{"compound": "GaN(0001) surface with hydrogen adatoms", "system": "neutral In atom on Ga's site, H on 3 of every 4 surface atoms, 1.05 nm² slab cell", "method": "r2SCAN+rVV10", "mean length of the In atom's bonds to the host (in the top atomic layer (a covered site)) [Å]": 2.17, "mean length of the In atom's bonds to the host (in the top atomic layer (a threefold site)) [Å]": 2.07, "mean length of the In atom's bonds to the host (in the third atomic layer) [Å]": 2.11, "mean length of the In atom's bonds to the host (in the fifth atomic layer) [Å]": 2.11}